First-principles data

crystal	space group	system	functional	remark	E_surf [J m⁻²]
CdHgZnTe₃(010) surface	Cm	9.2 Å thick film	Stillinger-Weber (force field)	-	0.56
alpha-PbO2-type SnO2	Pbcn	(100) surface, 9.6 Å film	rigid-ion Morse (force field)	-	2.64
delta-Al3Ni2	P-3m1	(0001) surface, 9.8 Å film	PET-OMat-S (machine-learned potential)	-	1.66
Pb2SSe	R-3m	(11-20) surface, 8.6 Å film	RPBE	doubtful: it includes the strain energy of another functional's geometry	0.11